Q: What does DD-PBE0 on HSE06 geometries give for the (Sc_Al–S_N) defect complex in wurtzite AlN (charge 0, spin 1/2, about Cs symmetry, nucleus: S with 3 Al at 2.19 Å and 1 Sc at 2.39 Å, part of the defect, 2.39 Å from the atom with the most spin)?
A: The quadrupole coupling constant (QCC) eQV_zz/h for sulfur-33 is 4.80 MHz and the Voronoi atomic spin population ρ is 0.076 electrons.

Q: What does PBEsol on HSE06 geometries give for the (S_O–N_O) defect complex in wurtzite ZnO (P6_3mc, No. 186) (charge 0, spin 1/2, about Cs symmetry, nucleus: S with 4 Zn at 2.25 to 2.29 Å, part of the defect, 3.15 Å from the atom with the most spin)?
A: The quadrupole coupling constant (QCC) eQV_zz/h for sulfur-33 is -7.95 MHz and the Voronoi atomic spin population ρ is 0.130 electrons.